compound; space group; system; theory; remark; result
amorphous InGaO_x (In/Ga = 1/2); -; "In atom (with a share of the trapped electrons; neighbours O at 2.09, 2.13, 2.15, 2.59 and 2.64 Å; nearest metal Ga at 2.57 Å; 3.07 Å from the defect) at an O vacancy holding one H (charge -1; as H on metal; the missing O was bonded to 1 In and 3 Ga; nearest metals Ga at 1.4 Å, Ga at 2.0 Å, Ga at 2.3 Å, In at 3.1 Å and Ga at 3.3 Å)"; HSE06 ΔSCF on r²SCAN geometries; "not checked against measurements; a learned potential made the glass; metals trap two of the electrons, and in HSE06 such forms are almost never as stable as charge +1; without the cell's charged background, about 0.2 eV higher per unit of positive charge"; In 3d XPS binding energy shift vs. the mean over In atoms in the defect-free film -0.44 eV
calcium and tungsten co-doped HfO2, monoclinic P21/c polymorph, 3.12% and 3.12% of cation sites respectively; -; stress-free, one quasi-random Hf30CaWO64 cell; r²SCAN+rVV10; not checked against measurements; "Hill bulk modulus, BH 180 GPa; modulus of rigidity (Hill average) 101 GPa"
TiO2 (anatase, 16 f.u.) with Gd on 1 of the Ti sites and F on 1 of the O sites; -; lowest arrangement found, stress-free, space group P1, the ideal anatase cell's axes a ≤ b; LDA; "not checked against measurements; functionals give different space groups; the cell is polar, so this may be a frozen ferroelectric's response; includes local shifts around the defects"; ionic contribution to the polarization based on formal charges 2.6 μC/cm²
wurtzite AlN; P63mc; Y on Al's site next to a vacancy of N, charge +2, spin 1/2, about Cs symmetry, nucleus: Al with 3 N at 1.82 to 1.85 Å, with the most spin, mean of 2 alike; PBEsol on HSE06 geometries; -; "²⁷Al nuclear quadrupole coupling constant (NQCC) 21.6 MHz; Voronoi spin population of the atom 0.219 electrons"
Sb on Ti's site in amorphous TiN; -; mean over sites; r2SCAN; a learned potential made the glass; "q_Bader(Sb) 0.45 e; VB(Sb) 21.0 Å^3; local moment on the Sb atom 0 μB; distance from Sb to its nearest neighbor 2.15 Å"
amorphous hydrogenated silicon-rich nitride (SiN:H) with 13 atomic percent hydrogen (simulation cell Si52N56H16); -; reaction Si-H + HCl → Si-Cl + H2 of one molecule with one Si-H bond, at one 1.48 Å bond picked as typical, with the attacked Si bonded to 1 H, 2 N and 1 Si, and the leaving H to 1 Si; r²SCAN+rVV10; "this method missed its lab check on reaction energies; the glass is a bond-switching model"; "Gibbs free energy of reaction at 25 °C with the byproduct released to the gas phase and each gas at 1 bar -0.31 eV; Gibbs free energy of reaction at 400 °C with the byproduct released to the gas phase and each gas at 1 bar -0.21 eV; Gibbs free energy of reaction at 900 °C with the byproduct released to the gas phase and each gas at 1 bar -0.10 eV"
Cu; No. 225; Ni_Cu + N_i defect complex, 108-site supercell, 4.04 Å apart, sharing 1 host neighbour, N beside 6 Cu; RPBE on rescaled r²SCAN geometries; not checked against measurements; binding energy (positive for attraction) -0.007 eV
amorphous In-Ga-Zn oxide (In:Ga:Zn = 5:1:3); -; "O atom (bonded to 1 In and 3 Zn; 3.15 Å from the defect) at an O vacancy (charge 0; the missing O was bonded to 2 In and 2 Zn; nearest metals Zn at 1.5 Å, In at 1.9 Å, In at 2.0 Å, Zn at 2.9 Å and Zn at 3.5 Å)"; HSE06 on r²SCAN geometries; "such values missed their lab check; a learned potential made the glass; the structure isn't a minimum in HSE06"; ¹⁷O quadrupolar coupling constant C_Q -0.94 MHz
free-standing (201) slab of antipolar orthorhombic (Pbca) ZrO2 with 8 cation layers; -; indexed on a 10.1 × 5.3 × 5.1 Å cell, with 6 H2O taken up on each face per 75 Å² cell; r²SCAN+rVV10; not checked against measurements; "average Bader charge on the cations of cation plane 1, counting inwards from the surface (mean of the two sides) 2.68 e; average Bader charge on the cations of cation plane 2, counting inwards from the surface (mean of the two sides) 2.68 e; average Bader charge on the cations of cation plane 3, counting inwards from the surface (mean of the two sides) 2.68 e; average Bader charge on the cations of cation plane 4, counting inwards from the surface (mean of the two sides) 2.68 e"
TaN; No. 189; Re_Ta center, the lowest of the inequivalent sites; optB86b-vdW on r²SCAN geometries; "not checked against measurements; may not be converged with the cell's size"; dissolution energy of Re with elemental bulk Re and Ta as reference states 3.16 eV
amorphous Al2O3 on an amorphous InGaZn4O7 substrate; -; "added F atom (bonded to 1 Al at 1.84 Å and 2 Zn at 2.07 to 2.21 Å; 0.3 Å into the amorphous Al2O3 from the interface) at an O vacancy with added F (charge +1; 0.3 Å into the amorphous Al2O3 from the interface) in a stack"; HSE06; one small model of the interface; q_IAO(F) in the ground state -0.63 e
amorphous Ga-Zn oxide (Ga:Zn = 2:1); -; "Ga atom (bonded to 4 O; 3.55 Å from the defect) at an O vacancy (charge 0; the missing O was bonded to 2 Ga and 1 Zn; nearest metals Ga at 1.5 Å, Ga at 1.6 Å, Zn at 3.3 Å, Ga at 3.3 Å and Ga at 3.5 Å)"; r2SCAN; "such values missed their lab check; a learned potential made the glass"; "⁷¹Ga quadrupole coupling C_Q (eQV_zz/h) -10.0 MHz; EFG tensor asymmetry 0.76"
monoclinic HfO2; -; La_Hf–Zr_Hf, charge +1, spin 1, about C1 symmetry, nucleus: O with 1 Zr at 2.05 Å, 1 Hf at 2.22 Å, 1 O at 2.29 Å and 1 La at 2.34 Å, with the most spin; HSE06; -; "¹⁷O A_iso -32.0 MHz; anisotropic ¹⁷O hyperfine coupling constant b (A∥ = a + 2b) -39.7 MHz; e²qQ/h for ¹⁷O -8.82 MHz; asymmetry parameter of the electric-field-gradient (EFG) tensor 0.09; Voronoi spin population of the atom 0.505 electrons; local s-channel spin population (PAW-sphere projection) 0.011 electrons"
gaseous AsI2; -; name: arsenic diiodide; G0W0@ωB97X-D3(BJ)//ωB97X-D3(BJ); not checked against measurements; "IE of occupied level 7, numbered from the top with degenerate levels merged 12.3 eV; IE of occupied level 8, numbered from the top with degenerate levels merged 17.6 eV; IE of occupied level 9, numbered from the top with degenerate levels merged 18.4 eV; IE of occupied level 10, numbered from the top with degenerate levels merged 21.3 eV; IE of occupied level 11, numbered from the top with degenerate levels merged 22.6 eV"
a-InGaZnO (In:Ga:Zn = 3:2:1); -; "Ga atom (neighbours O at 1.82, 1.83 and 1.90 Å; H at 1.57 Å; nearest metal In at 3.19 Å; 1.57 Å from the defect) at an O vacancy holding one H (charge -1; as H on metal; the missing O was bonded to 1 In and 2 Ga; nearest metals Ga at 1.8 Å, In at 2.4 Å, Ga at 2.8 Å, In at 3.4 Å and Ga at 3.5 Å)"; r²SCAN ΔSCF; "not checked against measurements; a learned potential made the glass; it may ionize in a larger cell; metals trap two of the electrons, and in HSE06 such forms are almost never as stable as charge +1; without the cell's charged background, about 0.2 eV higher per unit of positive charge"; Ga 2p XPS binding energy shift vs. the mean over Ga atoms in the defect-free film -0.32 eV
Ir(001)/BaTiO3(001)/SrRuO3(001) capacitor, listed top to bottom, with SrO-ended SrRuO3 and tetragonal P4mm BaTiO3, in short circuit; -; 17 cation planes thick, ending in TiO2, cubic perovskite SrRuO3 and fcc Ir strained to fit the film, abrupt single-domain model, polarized away from the top interface; r²SCAN+rVV10; "not checked against measurements; a band edge is near the Fermi level in r2SCAN+rVV10, so carriers may spill into the film"; out-of-plane zero-field polarization of the structure at the film center 31.5 μC/cm²
Si3H8* → SiH3SiH2SiH2* + H* on NiSi2(111), Si-terminated, 1.7 PF3 nm⁻² precoverage; -; 1.15 nm² cell; harmonic transition-state theory on r²SCAN+rVV10//rev-vdW-DF2; "the same calculation in rev-vdW-DF2 missed its lab check on clean surfaces' barriers; an adsorbed state may be short-lived; only an estimate, as no saddle converged"; log10 of the backward rate constant in site⁻¹ s⁻¹ at 300 °C and unit coverages -0.9
gaseous Pt(CO)2(CNMe); -; name: dicarbonyl(methyl isocyanide)platinum; G0W0@ωB97X-D3(BJ)//ωB97X-D3(BJ); not checked against measurements; "IE of occupied level 1, numbered from the top with degenerate levels merged 8.3 eV; IE of occupied level 2, numbered from the top with degenerate levels merged 8.8 eV; IE of occupied level 3, numbered from the top with degenerate levels merged 9.3 eV; IE of occupied level 4, numbered from the top with degenerate levels merged 9.7 eV; IE of occupied level 5, numbered from the top with degenerate levels merged 13.2 eV; IE of occupied level 6, numbered from the top with degenerate levels merged 15.0 eV"
β-Si3N4(0001) with surface densities of 6.0 nm⁻² for NH2 and 6.0 nm⁻² for NH; -; band of the antisymmetric N-H stretch of hydrogen-bonded NH2 bonded to Si (one mode per cell) at the reacting site after the step N-H* + N-Hf(NH2)3* → (N)2Hf(NH2)2* + NH3 (earlier: HfCl4 binds at N-H and loses Cl as HCl, then NH3 replaces the grafted group's Cl with NH2, releasing HCl (three times)), 1.5 nm² cell; rev-vdW-DF2; the product may have lower forms; ⟨d⟩ of the stretching bonds 1.026 Å
an O vacancy with added Cl near the interface of amorphous HfO2 on amorphous SiO2; -; 0.3 Å into the amorphous HfO2 from interface 1; HSE06; one site in one model; "total spin magnetisation in charge state -1 0.00 μB; minimum bond length at the Cl atom (Cl–Hf bond), charge state -1 2.496 Å; Q(Cl) from IAO analysis, charge state -1 -0.25 e"
α-quartz-type SiO2(10-10) with a vicinal silanol density of 7.6 per nm²; -; "C atom (bonded to 3 H and Al; C-Al 1.98 Å; one of 2 alike) of intact adsorbed AlMe3, coverage 0.76 per nm²"; r²SCAN on r²SCAN+rVV10 geometries; -; "atoms-in-molecules (AIM) charge on C in the ground state -0.62 e; final-state Bader charge of C, including the core-hole charge -1.34 e; increase in the adsorbate's Bader electron population with the core hole (an overestimate of the charge transfer) 0.07"
layered hexagonal GaN co-doped with 12.5 cat% Zn and 4.17 cat% W, held flat; -; stress-free, one quasi-random Ga40Zn6W2N48 cell; HSE06 on r²SCAN+rVV10 geometries; not checked against measurements; "ΔEv relative to wurtzite (anion alignment) 0.03 eV; CBM relative to wurtzite CBM (aligned at the anions) 0.17 eV"
amorphous In-Ga oxide (In:Ga = 2:1); -; "O atom (bonded to 3 In and 1 Ga; 3.66 Å from the defect) at an O vacancy (charge +2; the missing O was bonded to 4 In; nearest metals In at 2.2 Å, In at 2.4 Å, In at 2.6 Å, In at 2.7 Å and In at 3.5 Å)"; r2SCAN; "not checked against measurements; a learned potential made the glass; without the cell's charged background, about 0.2 eV higher per unit of positive charge; with the core hole its sign may differ"; "ΔEB(O 1s, initial state) with respect to the pristine-film O average 0.53 eV; O 1s binding energy shift without final-state effects, relative to the same atom in the absence of the defect 0.16 eV"
N2 adsorbed on bare rutile TiO2(110); -; coverage 0.87 per nm², intact; r²SCAN+rVV10; -; "shortest N_ads–Ti_surf bond distance 2.46 Å; largest change in N-N bond length on adsorption -0.001 Å"
isolated F adatom on the bare InAs(110) surface; -; -; HSE06//r²SCAN+rVV10; "the same calculation in r2SCAN+rVV10 missed its lab check on barriers; the program warned about an electronic state"; adatom migration barrier for hopping in the most favourable direction 0.546 eV
Ge–O bond cleavage in GeH3-OH by F⁻ in aqueous solution; -; 3 further explicit waters, etchant at 1 mol/L, associative path; LC-ωPBE-D3(BJ)/SMD//B3LYP-D4; "this method missed its lab check; no saddle was found, so a constrained structure stands in for it; in ωB97M-V/SMD it lies below a neighboring minimum, so is no barrier from that side; a structure keeps a stray imaginary mode"; ΔG(TS2, Ge–O cleavage + H transfer) vs. separated reactants at 25 °C 85.1 kJ mol⁻¹
the aqueous cleavage of the Si-Ge bond of Si(OH)F2-GeH3 (a cluster model of SiGe) by water; -; 3 further explicit waters, in pure water, associative path; PBE0-D3(BJ)/SMD//B3LYP-D4; "this method missed its lab check; in ωB97M-V/SMD it lies below a neighboring minimum, so is no barrier from that side"; ΔG(separated reactants → TS3) at 25 °C with 2 H transfers in TS3 42.6 kJ mol⁻¹
bare TiC(100) surface; -; ordered monolayer of the carboxylic acid C13H26O2 (R-COOH → RCOO* + ½ H2, R = dodecyl), 3.57 molecules per nm², 1 per cell; rev-vdW-DF2; "this kind of calculation missed its lab check; such tilts were far too large"; cant angle of the chains from the surface normal 50 degrees
Ni2Si; Pnma; Co2Si-type structure, axes b < a < c, in shear on (010) along [100], other stresses relaxed; r2SCAN; -; "relative volume change at 13.1% shear strain 0.5 %; relative volume change at 14% shear strain 0.5 %; relative volume change at 15.8% shear strain 0.7 %; relative volume change at 17.5% shear strain 0.8 %"
amorphous InGaO_x (In/Ga = 1/1); -; "O atom (bonded to 1 In and 2 Ga; 2.50 Å from the defect) at an O vacancy holding one H (charge -1; as H on metal; the missing O was bonded to 2 In and 1 Ga; nearest metals Ga at 1.5 Å, In at 1.8 Å, In at 2.3 Å, Ga at 3.0 Å and Ga at 3.3 Å)"; HSE06 on r²SCAN geometries; "such values missed their lab check; a learned potential made the glass; it may ionize in a larger cell; metals trap two of the electrons, and in HSE06 such forms are almost never as stable as charge +1"; ¹⁷O quadrupolar coupling constant C_Q 5.52 MHz
Al_Cd-doped wurtzite CdSe (P63mc, 2.78% of Cd sites, 4.9×10²⁰ cm⁻³); -; periodic array of neutral dopants, at the undoped r2SCAN+rVV10 lattice, no spin-orbit coupling; LAK on r²SCAN geometries; the same calculation in HSE06 missed its lab check; "EF − EV 2.450 eV; shift of the absorption edge to higher energy 1.125 eV; electron optical mass 0.340 m_e; unscreened free-carrier plasma energy 1.41 eV"
gaseous CoH(chd); -; name: (1,3-cyclohexadiene)hydridocobalt; G0W0@ωB97X-D3(BJ)//ωB97X-D3(BJ); not checked against measurements; "IE of occupied level 7, numbered from the top with degenerate levels merged 9.7 eV; IE of occupied level 8, numbered from the top with degenerate levels merged 10.3 eV; IE of occupied level 9, numbered from the top with degenerate levels merged 10.5 eV; IE of occupied level 10, numbered from the top with degenerate levels merged 11.0 eV; IE of occupied level 11, numbered from the top with degenerate levels merged 11.9 eV; IE of occupied level 12, numbered from the top with degenerate levels merged 12.0 eV"